Computed values

RhPdBe2 (Cmmm) | DFT-r2SCAN | crystallographic density D_x 8.75 g/cm3 | energy relative to competing phases -9 meV per atom | atomization energy per atom 4.95 eV/atom | DOS at the Fermi level 0.24 per eV per atom
Cd2 O6 Te1 Zn1 (I4_1/acd, No. 142) | r2SCAN+rVV10 | crystallographic density D_x 6.81 g/cm3 | energy relative to competing phases 44 meV per atom | atomization energy per atom 3.78 eV/atom
Sb8O11 (Imm2) | DFT-r2SCAN | crystallographic density D_x 5.32 g/cm3 | energy relative to competing phases 41 meV per atom | atomization energy per atom 4.03 eV/atom
Cr1 Os2 Si1 V2 (P-3m1, No. 164) | DFT-r2SCAN | crystallographic density D_x 12.15 g/cm3 | atomization energy per atom 6.05 eV/atom | DOS at the Fermi level 0.203 per eV per atom
Mg17 Sr2 (R-3m, No. 166) | DFT-r2SCAN | crystallographic density D_x 2.00 g/cm3 | energy relative to competing phases -10 meV per atom | atomization energy per atom 1.77 eV/atom | DOS at the Fermi level 0.46 per eV per atom
ZrTaTe6 (P-1) | DFT-r2SCAN | crystallographic density D_x 7.34 g/cm3 | energy relative to competing phases 31 meV per atom | atomization energy per atom 3.96 eV/atom | DOS at the Fermi level 0.24 per eV per atom
Fe3 O4 (Imma, No. 74) | r2SCAN+U | crystallographic density D_x 5.11 g/cm3 | energy relative to competing phases -26 meV per atom; vs expt.: Fe3 O4 (Fd-3m): density = 5.18 g/cm³ (298 K)
Li3MgTaO5 (Cm) | DFT-r2SCAN | crystallographic density D_x 5.44 g/cm3 | energy relative to competing phases 14 meV per atom | atomization energy per atom 5.61 eV/atom